clean GaAs(111)B-2×2, neutral In atom on Ga's site, 1.66 nm² cell / RPBE//r2SCAN+rVV10 (remark: r2SCAN+rVV10 missed its lab check) / segregation energy from the sixth atomic layer to the second atomic layer, negative if favourable -0.17 eV / layer-6-to-layer-4 segregation energy, negative values favour segregation -0.07 eV
loss of one H atom from adsorbed CH2CHC(O)CHCHCHC to the Ni(111) surface, leaving CH2CHC(O)CHCCHC* and H* / RPBE//rev-vdW-DF2 (remark: close to its periodic image, so may depend on the cell's size) / transition-state energy relative to the adsorbed reactant 0.87 eV
an isolated pair of neutral Cd and Re atoms, lowest electronic state found, positive if the Re end is positive / scalar-relativistic r2SCAN / electric dipole moment at an internuclear distance of 1.5 Å 1.56 D / electric dipole moment at an internuclear distance of 1.6 Å 2.10 D / electric dipole moment at an internuclear distance of 1.8 Å 1.22 D / electric dipole moment at an internuclear distance of 2 Å 0.56 D / electric dipole moment at an internuclear distance of 2.2 Å 0.51 D / electric dipole moment at an internuclear distance of 2.4 Å 0.38 D
Si2Cl6 adsorbed on Si(100)-(2×1), with one F on each dimer atom, coverage 0.85 per nm², intact / r2SCAN+rVV10 (remark: not checked against measurements) / adsorbate binding energy Eb (more negative = stronger binding) -0.52 eV
a shorted capacitor of polar (Pca21) Hf0.5Zr0.5O2 (111) between Ru(0001) electrodes, 6 cation planes thick, ordered alloy, hcp Ru strained to fit the film, abrupt single-domain model, polarization counted from cubic fluorite, with 1/2 O added and 1/2 H added for each outermost cation at its top interface, polarized away from the top interface / PBEsol on r2SCAN+rVV10 geometries (remark: the same calculation in HSE06 missed its lab check) / EC − EF at the interface that the polarisation points away from 2.01 eV / Φn (P pointing toward the interface) 1.80 eV / Schottky barrier for holes ΦBp (P away from the contact) 2.01 eV / hole Schottky barrier height with polarization pointing toward the interface 2.23 eV
hydrogenated amorphous silicon carbonitride (SiCN:H) with 21% H (modelled as Si46N32C26H28), reaction Si-H + H2O → Si-OH + H2 of one molecule with one Si-H bond, at one 1.49 Å bond picked for a low transition state, with the attacked Si bonded to 1 H, 1 N and 2 C, and the leaving H to 1 Si / rev-vdW-DF2 on r2SCAN+rVV10 geometries (remark: not checked against measurements; the glass is a bond-switching model; this glass's gap and easiest reactions may be those of defects) / insertion energy of the intact molecule from the gas phase to a site beside the bond in the empty glass -0.84 eV
loss of one H atom from adsorbed CH3CH2CH2CH to the Ru(10-15) surface, leaving CH3CH2CH2C* and H* / optB88-vdW//rev-vdW-DF2 (remark: the same calculation in rev-vdW-DF2 missed its lab check) / transition-state energy relative to the adsorbed reactant 0.16 eV
a-Ga2O3 with interstitial H, 180-atom sample no. 1 / DD-PBE0 + transition-state theory with r2SCAN prefactors (remark: a learned potential made the glass; the activation energy is too high, to judge by measurements) / Arrhenius activation energy of the defect diffusivity (q = +1, 100–400 °C) 1.52 eV / log10 of the diffusion prefactor in cm²/s (charge +1, 100 to 400 °C) -0.2
(Be, Hf)-codoped w-GaN with Be on 12.5% and Hf on 12.5% of cation sites, stress-free, one quasi-random Ga36Be6Hf6N48 cell / HSE06 (remark: this method missed its lab check) / theoretical bandgap (counting any defect levels) 3.16 eV
W(110) with one W atom 4.4 Å below the surface replaced by Cu / RPBE on rescaled rev-vdW-DF2 geometries (remark: the same calculation in rev-vdW-DF2 missed its lab check on pure metals) / ΔE_sub (Cu from Cu(s), W to W(s)) 1.45 eV
gaseous InH(NEt2), name: (diethylamido)hydridoindium / binary-encounter-Bethe (BEB) theory on Hartree-Fock orbitals with an ωB97M-V threshold (remark: not checked against measurements) / ionization rate constant Kiz for Maxwellian electrons at Te = 2 eV 8e-16 m³/s / ionization rate constant Kiz for Maxwellian electrons at Te = 3 eV 4.8e-15 m³/s / ionization rate constant Kiz for Maxwellian electrons at Te = 5 eV 2.6e-14 m³/s / ionization rate constant Kiz for Maxwellian electrons at Te = 10 eV 1.3e-13 m³/s
AlCl3 on the clean bixbyite Y2O3(111) surface, coverage 0.52 per nm², intact / r2SCAN+rVV10 (remark: not checked against measurements; at best metastable, as a reacted form is lower in r2SCAN+rVV10) / binding energy relative to ½ Al2Cl6 (negative = more stable than ½ Al2Cl6) -3.38 eV
OH-terminated amorphous TiO2 (4.1 OH nm⁻²), bis(cyclopentadienyl)dimethylhafnium adsorbed, 1.46 nm² cell / r2SCAN+rVV10 (remark: one patch of a glass that a learned potential made) / adsorption-induced change in cell dipole moment, positive with the positive end outward 0.23 e Å / zero-point vibrational energy correction to E_ads 0.04 eV / entropy change upon adsorption within the harmonic approximation, T = 250 °C, p = 1 bar -196 J/(mol K)
In-Ga-O in the amorphous phase (In:Ga at. ratio 1:2), In atom (bonded to 5 O; 3.67 Å from the defect) at an O vacancy (charge 0; the missing O was bonded to 2 In and 2 Ga; nearest metals Ga at 1.8 Å, In at 1.8 Å, Ga at 2.2 Å, In at 2.8 Å and Ga at 3.5 Å) / HSE06 on r2SCAN geometries (remark: such values missed their lab check, which had only other elements; a learned potential made the glass; includes a lasting rearrangement of the glass) / ¹¹⁵In nuclear quadrupole coupling constant (C_Q) 368 MHz
hydroxylated α-Al2O3(0001), with 15.3 bridging OH per nm², N atom (in C4H12NSi; bonded to 2 C and Si; accepting an H bond from O) of the adsorbed product of the step O-H* + SiH2(NEt2)2 → O-SiH2(NEt2)* + HNEt2, coverage 0.73 per nm² / r2SCAN ΔSCF on r2SCAN+rVV10 geometries (remark: not checked against measurements; the product may have lower forms) / core-level N 1s binding-energy shift (relative to N bonded to 2 C and Si in gaseous SiH2(NEt2)2) -0.73 eV / initial-state part of the N 1s shift (relative to N bonded to 2 C and Si in gaseous SiH2(NEt2)2) 0.03 eV / final-state (screening) part of the N 1s shift (relative to N bonded to 2 C and Si in gaseous SiH2(NEt2)2) -0.76 eV
the reaction Ta((CH3)3CNH)N* + H* → TaN* + (CH3)3CNH2* on N-terminated ε-TaN(10-11) / r2SCAN+rVV10//rev-vdW-DF2 (remark: this method puts whole depositions too far uphill) / energy of reaction with all species adsorbed separately 1.16 eV